Formula & System & Method & Remark & Result \\
\hline
volume diffusion of H in fcc Au & - & RPBE & the same calculation in r2SCAN missed its lab check & substitutional hydrogen energy relative to the most stable hydrogen state there 0.02 eV; energy of interstitial H above the most favourable H configuration there 0.00 eV \\
H diffusion along the coincidence interface of Ru(0001) with Ti(0001) & matched at 16:13 surface cells, rotated by 13.9°, Ti strained by 2.2% and 2.2% & DFT (r2SCAN) & this method missed its lab check; an idealized interface; metastable, as the host can rebuild around the defect & substitutional hydrogen energy relative to the most stable hydrogen state there 2.13 eV \\